Calculated properties

According to detailed balance with unit sticking on RPBE//rev-vdW-DF2, AlCl2I adsorbed on the Al-terminated Ni2Al3(10-11) surface (remark: the same calculation in rev-vdW-DF2 missed its lab check on binding energies) has a log10 of the desorption rate constant in s⁻¹ (200 °C) of -2.3, a log10 of the desorption rate constant in s⁻¹ (300 °C) of 1.0 and a log10 of the desorption rate constant in s⁻¹ (400 °C) of 3.3.